{"compound": "film of orthorhombic BaMgF4(010) on cubic BaSnO3(110), lattice match 2", "method": "r²SCAN+rVV10 with HSE06 band edges", "valence offset (film less substrate) [eV]": -2.55, "conduction offset (film less substrate) [eV]": 4.33}
{"compound": "film of tetragonal CdZnTe2(112) [zincblende (110)] on trigonal CaO2H2(0001)", "method": "r²SCAN+rVV10 with HSE06 band edges", "valence offset (film less substrate) [eV]": 0.702, "conduction offset (film less substrate) [eV]": -3.91}
{"compound": "P63/mmc WS2(0001) on P-3m1 Ge2Sb2Te5(0001)", "method": "r²SCAN+rVV10 with HSE06 band edges", "valence offset (film less substrate) [eV]": -0.770, "conduction offset (film less substrate) [eV]": 0.401}
{"compound": "film of rock-salt KH(100) on hexagonal MoSe2(0001)", "method": "r²SCAN+rVV10 with HSE06 band edges", "valence offset (film less substrate) [eV]": 0.152, "conduction offset (film less substrate) [eV]": 3.26}
{"compound": "film of rhombohedral B(10-11) on zinc-blende AlSb(111)B", "method": "r²SCAN+rVV10 with HSE06 band edges", "valence offset (film less substrate) [eV]": -0.0631, "conduction offset (film less substrate) [eV]": 0.435}
{"compound": "film of rhombohedral MnTiO3(0001) on trigonal BaMg2Bi2(0001)", "method": "r²SCAN+rVV10 with HSE06 band edges", "valence offset (film less substrate) [eV]": -3.03, "conduction offset (film less substrate) [eV]": -0.246}
{"compound": "film of monoclinic Y2Si2O7(110) on cubic Ge(111)", "method": "r²SCAN+rVV10 with HSE06 band edges", "valence offset (film less substrate) [eV]": -3.98, "conduction offset (film less substrate) [eV]": 1.96}
{"compound": "film of tetragonal MgF2(110) on trigonal SiO2(10-10), lattice match 2", "method": "r²SCAN+rVV10 with HSE06 band edges", "valence offset (film less substrate) [eV]": -1.76, "conduction offset (film less substrate) [eV]": 0.0118}